Sr3AlO4F (No. 140) by r2SCAN meta-GGA -> lattice constant a 6.765 Å, lattice constant c 11.17 Å, density 4.845 g/cm³, mean distance to the nearest neighbour 2.121 Å; vs experiment: a = 6.782, c = 11.144 Å
Ir3Co4Ag (No. 8) by DFT (PBEsol) -> lattice constant a 9.788 Å, lattice constant b 2.662 Å, lattice constant c 8.961 Å, density 15.02 g/cm³, mean distance to the nearest neighbour 2.483 Å, β of the conventional cell 119.4 °
MnFe2PtNi2 (No. 10) by DFT (PBEsol) -> lattice constant a 4.412 Å, lattice constant b 2.600 Å, lattice constant c 6.238 Å, density 11.12 g/cm³, mean distance to the nearest neighbour 2.475 Å, β of the conventional cell 90.92 °
Sc2InN (No. 166), +1% [0001] uniaxial strain by r2SCAN meta-GGA -> lattice constant a 3.269 Å, lattice constant c 22.46 Å, density 5.244 g/cm³, mean distance to the nearest neighbour 2.471 Å, shortest distance from In to its first shell of neighbours 3.157 Å, longest distance from In to its first shell of neighbours 3.269 Å